[DFT (r2SCAN)] monoclinic C₃Ga₃Nb₄Ti₂ (C2/c, #15): electrons per atom (filled shells, Ti 3d) = 2.8, band centre from the Fermi level (filled shells, Ti 3d) = -2.57 eV, electrons per atom (filled shells, Nb 4d) = 4.1, band centre from the Fermi level (filled shells, Nb 4d) = -3.23 eV, electrons per atom (filled shells, Ga 4s) = 1.2, band centre from the Fermi level (filled shells, Ga 4s) = -6.35 eV
[DFT (r2SCAN)] CaNiRhAs2 (I-4m2): electrons per atom (filled shells, As 4p) = 3.8, band centre from the Fermi level (filled shells, As 4p) = -4.53 eV
[DFT (r2SCAN)] tetragonal In₅Pd₄Rh (P4/mmm, #123): electrons per atom (filled shells, Rh 4d) = 8.5, band centre from the Fermi level (filled shells, Rh 4d) = -2.47 eV, electrons per atom (filled shells, Pd 4d) = 9.4, band centre from the Fermi level (filled shells, Pd 4d) = -3.38 eV, electrons per atom (filled shells, In 5s) = 1.0, band centre from the Fermi level (filled shells, In 5s) = -6.90 eV
[r²SCAN+rVV10] orthorhombic LiRb₂Sb (Cmcm, #63): electrons per atom (filled shells, Rb 4p) = 6.0, band centre from the valence band top (filled shells, Rb 4p) = -11.87 eV, electrons per atom (filled shells, Sb 5s) = 1.7, band centre from the valence band top (filled shells, Sb 5s) = -7.32 eV, electrons per atom (filled shells, Sb 5p) = 4.8, band centre from the valence band top (filled shells, Sb 5p) = -0.41 eV